Simulation summary

SnWO3 in P1 by r²SCAN+rVV10 → volume 15 Å^3/atom
GdO4Zn3 in P-3m1, No. 164 by r2SCAN → volume 13 Å^3/atom
Cu2Ni4Se5 in P63/mmc by r²SCAN+rVV10 → volume 16 Å^3/atom
O5RuV2 in P-1, No. 2 by r²SCAN+U → volume 10 Å^3/atom
MgSc2ZrO6 in R3 by r2SCAN → volume 12 Å^3/atom
NaSr2Ni2O6 in C2/c by r²SCAN+U → volume 12 Å^3/atom
Cu2SiTe4Tl2 in Ibam, No. 72 by r²SCAN+rVV10 → volume 27 Å^3/atom
CaAuAs in P63/mmc by r2SCAN → volume 22 Å^3/atom